DFT results

| Crystal | Method | Net moment per magnetic atom with spins free to turn [μB] |
|---|---|---|
| beta-BiFeO3 | r2SCAN+U | 0.00 |